Calculated properties

| compound | symmetry | theory | mean Bader atomic volume of lithium [Å3] | mean Bader atomic volume of uranium [Å3] | mean Bader atomic volume of iodine [Å3] |
|---|---|---|---|---|---|
| Li2UI6 | P-31c | r2SCAN+rVV10 | 4.2 | 21.6 | 49.1 |